Computed values

## Al2SiS in I-42d
an optimally tuned hybrid results
calculated band gap: 1.90 eV